{"compound": "MgZnBi4O12", "space_group": "Pm", "system": "biaxial ε∥ = -0.8%, (001) plane", "method": "PET-OMat-S+D3(BJ) (machine-learned potential)", "elastic strain energy [meV atom⁻¹]": 0.991, "average of the two in-plane principal stresses (tension taken as positive) [GPa]": -1.528}